monoclinic ZrO2 [P21/c], Ca on Zr's site next to Cl on O's site, charge 0, spin 1/2, on the O site with 3 Zr at a mean 2.09 Å, about C1 symmetry, nucleus: O with 3 Zr at 2.06 to 2.18 Å, 2.44 Å from the atom with the most spin by HSE06 hybrid DFT (remark: this charge is never the stable one) → isotropic ¹⁷O hyperfine coupling a -23.2 MHz, axial ¹⁷O hyperfine coupling b (A∥ = a + 2b) -15.2 MHz, net spin on the atom (in its Voronoi cell) 0.087 electrons, net s spin on the atom (in its PAW sphere) 0.003 electrons, net p spin on the atom (in its PAW sphere) 0.078 electrons
monoclinic HfO2(-111), initially bare, with O replaced by 2 Br at 3.1 per nm², recoil ejection of HfBr2 from the surface, single trajectory, E_recoil = 30.62 eV, HfBr2 with its bridging ligands kicked collectively along the outward normal, 4 Hf–O + 3 Br–Hf bonds to the surface, Hf depth 2.50 Å below the top atom, cell area 1.31 nm², 0 K, leaving fragment = kicked atoms + ligands still attached − any lost by r²SCAN molecular dynamics → kinetic energy of the departing fragment along the normal (at 13.89 fs) 28.03 eV, kinetic energy of the departing fragment along the normal (at 25.18 fs) 24.70 eV, kinetic energy of the departing fragment along the normal (at 39.43 fs) 20.96 eV, kinetic energy of the departing fragment along the normal (at 54.51 fs) 17.67 eV, kinetic energy of the departing fragment along the normal (at 70.46 fs) 14.44 eV, kinetic energy of the departing fragment along the normal (at 90.18 fs) 10.65 eV
oxygen vacancy (V_O) in the vicinity of the HfO2/Si(001) interface, 1.1 Å into the amorphous HfO2 from interface 1, the upper (001) face of Si against HfO2, total charge +2, reaction: H in the O vacancy + H on a nearby anion → the vacancy + H2 by HSE06 + transition-state theory with a kT/h prefactor (remark: one path at one site in one model; not checked against measurements) → log10 of the zero-point-corrected forward rate per second (at 125 °C) -22.1, log10 of the zero-point-corrected forward rate per second (at 400 °C) -7.5
Ta2C [P-3m1, no. 164], V_Ta–Cl complex, Cl with 3 Ta and 3 C neighbors, incl. Ta vacancy formation, μ_Cl from HCl with H2 as product, μ_Ta from pure Ta by RPBE on rescaled r²SCAN geometries (remark: not checked against measurements) → solution energy (without zero-point energy) 5.14 eV, solution energy (with zero-point energy from r2SCAN) 5.15 eV
Ga-Zn-O in the amorphous phase (Ga:Zn at. ratio 1:2), Zn atom (bonded to 5 O at 1.94 to 2.10 Å), sample 3, generated by quenching, no defect introduced by r²SCAN with semicore states (remark: such values missed their lab check; a learned potential made the glass) → quadrupole coupling C_Q of ⁶⁷Zn 15.2 MHz
substitutional indium (In_Al) near the interface in an amorphous Al2O3-on-In3GaZn2O8 stack, both layers amorphous, 1.1 Å into the amorphous Al2O3 from interface 2, at a site bonded to 4 O, Fermi level at the VBM of amorphous In3GaZn2O8, against tetragonal In and fcc Al by HSE06 hybrid DFT (remark: one site in one model; a hybrid's energy for a metal is a doubtful reference; not checked against measurements) → formation energy (charge 0) 3.77 eV
ZnO, vacancy-Na pair (V(O)–Na(Zn)), charge +1, C1 but nearly Cs symmetry, atom: the defect's Na, with 3 O as neighbours by HSE06 at r²SCAN's lattice → single-atom (Einstein) wavenumber (stiffest axis, with all other atoms held) 290 cm-1
amorphous 4:2:3 indium-gallium-zinc oxide, In atom (bonded to 5 O and 1 H; to 5 O without the defect; 2.08 Å from the defect) at an O vacancy holding one H (charge -1; as H on metal; the missing O was bonded to 3 In and 1 Zn; nearest metals In at 2.0 Å, In at 2.0 Å, Zn at 2.3 Å, In at 2.7 Å and Zn at 3.2 Å) by r2SCAN meta-GGA (remark: such values missed their lab check, which had only other elements; a learned potential made the glass; it may ionize in a larger cell; metals trap two of the electrons, and in HSE06 such forms are almost never as stable as charge +1) → quadrupole coupling C_Q of ¹¹⁵In 194 MHz, field-gradient asymmetry η 0.86